Simulation summary

r²SCAN run on Ba2Sr2Ga3 [C2/m] finished: bare intraband plasma frequency ħω_p = 2.71 eV, minimum Drude plasma frequency over polarization directions = 1.90 eV, lowest bulk plasmon energy = 9.63 eV, quasi-static Q_LSPR (−ε_1/ε_2) at 633 nm = 0.39, absorptance averaged over the solar spectrum in the opaque limit = 43 %, visible light transmittance of a 10 nm film = 38 %
r²SCAN run on La2Ir4CuSi3 [P-4m2] finished: bare intraband plasma frequency ħω_p = 3.28 eV, minimum Drude plasma frequency over polarization directions = 2.07 eV, lowest bulk plasmon energy = 16.16 eV, absorptance averaged over the solar spectrum in the opaque limit = 46 %, visible light transmittance of a 10 nm film = 23 %, hyperbolic window width = 0.00 eV